First-principles data

We ran r2SCAN meta-GGA on Ge2MgO6Sn (R3, No. 146) and found that its hole effective mass m_h* harmonically averaged over directions is 0.858 m0.